formula	functional	remark	segregation energy from the energetically most favorable site in bulk rhodium (negative if exothermic) [eV]
F diffusion along the Σ9 (114)[1-10] STGB in fcc Rh	RPBE	the same calculation in r2SCAN missed its lab check	-0.77